AB-type thermal ALD cycle for Ir on Ir(111) (A = Ir(C5H5)(CO)2, B = N2H4), doses: 10 Pa for 2 s then 100 Pa for 10 s, with 5 s purges; a mean-field microkinetic model on rev-vdW-DF2 (worse than guessing on published processes) (remark: this model missed its lab check; the precursor already loosens a ligand as it lands; the model has no sink for the precursor's carbon, so any that stays limits growth; no sign that the precursor is stable; rests on which adsorbates are assumed to crowd each other; the precursor may go on decomposing, so the real window may end far lower; the film may be impure; near this end, the cycles swing, perhaps falsely, and their mean is taken); highest temperature of the ALD window (scanned from 50 to 400 °C) 400 °C
amorphous HfO2 with 6.7 OH per nm², reaction OH* + MeSO3H → O3SMe* + H2O (MeSO3H = methanesulfonic acid), 1.19 nm² cell, gas at 10 Pa; transition-state theory on HSE06-D3(BJ)//r²SCAN+rVV10 (remark: r2SCAN+rVV10 missed its lab check on sticking probabilities; no saddle was found; one patch of a glass that a learned potential made; other bonds change too; with estimated vibrations); log10 of the net rate per site in s⁻¹, ignoring competing reactions (150 °C) 4.4; log10 of the net rate per site in s⁻¹, ignoring competing reactions (250 °C) 4.4; log10 of the net rate per site in s⁻¹, ignoring competing reactions (350 °C) 4.1; log10 of the net rate per site in s⁻¹, ignoring competing reactions (450 °C) 3.9
elementary step Al(N(CH3)2)3Cl* → Al(N(CH3)2)3* + Cl* over the Al–Sc-terminated (111) surface of Al3Sc; optB88-vdW//rev-vdW-DF2 (remark: the same calculation in rev-vdW-DF2 missed its lab check); activation barrier from the adsorbed reactant 0.72 eV
Mo thermal ALD process Mo(C6H6)(CO)3/1,3-cyclohexadiene on Mo(110), doses: 10 Pa for 2 s then 100 Pa for 10 s, with 5 s purges, chd: 1,3-cyclohexadiene; a mean-field microkinetic model on r²SCAN+rVV10//rev-vdW-DF2 (worse than guessing on published processes) (remark: this model missed its lab check; the model has no sink for the precursor's carbon, so any that stays limits growth; no growth of Mo, with solid C favoured; that may be false, as this functional puts deposition too far uphill; the precursor alone deposits more if its residues can form a compound); net Mo growth per cycle (400 °C) 0.012 atoms/nm²
gaseous Sn(tBu)(NMe2)3, name: (tert-butyl)tris(dimethylamido)tin; ωB97X-D3(BJ); Hirshfeld charge on the Sn atom 0.60 e; Hirshfeld charge on the tert-butyl ligand -0.04 e; Hirshfeld charge on each dimethylamido ligand -0.18 e
Ru + Hg system (two neutral atoms in free space), lowest-energy spin-unrestricted solution found; scalar-relativistic r²SCAN; net number of unpaired spins (1.6 Å apart) 2; net number of unpaired spins (1.8 Å apart) 2; net number of unpaired spins (2 Å apart) 2; net number of unpaired spins (2.2 Å apart) 4; net number of unpaired spins (2.4 Å apart) 4; net number of unpaired spins (2.6 Å apart) 4
a-InGaZnO4 at a low density of 4.75 g/cm³, O atom (bonded to 3 In and 1 Zn at 2.05 to 2.61 Å), pristine structure from quench run 8; r2SCAN meta-GGA (remark: such values missed their lab check; a learned potential made the glass); quadrupole coupling C_Q of ¹⁷O -2.79 MHz; field-gradient asymmetry η 0.80
amorphous SiO2 with 4.1 OH per nm², etch step (*O)2SiF2 + HF(g) + MeOH(g) → (*O)SiF3 + *OH + CH3OH(g) (HF breaking the Si-O back bond, with MeOH as the proton's relay; once the site has reacted with 1 HF), at the Si that starts bonded to F at 1.57, F at 1.58, O at 1.60 and O at 1.61 Å, whose 1.61 Å bond breaks, 1.45 nm² cell; rev-vdW-DF2//r²SCAN+rVV10 (remark: not checked against measurements; one patch of a glass that a learned potential made; one site of one small amorphous model; the surface is metastable, as it has a lower form); co-adsorption energy of both molecules before reaction (negative if bound) -1.58 eV; reaction energy (from the separated reactants to the separated products) -0.60 eV; reaction energy (from the separated reactants to the adsorbed products, before desorption) -1.21 eV; desorption energy of the gaseous product 0.61 eV